{"compound": "CaGeO3", "space_group": "R-3", "system": "(10-11) surface", "method": "r2SCAN meta-GGA", "surface energy per unit area [J m-2]": 0.95}